First-principles data

According to ωB97M-V//ωB97X-D3(BJ), the encounter complex of AlF3 and SiCl2 preceding the gas-phase insertion that yields Al(SiCl2F)F2 (singlet) (remark: not checked against measurements) has an enthalpy at 298 K relative to the separated reactants of -119.8 kJ/mol.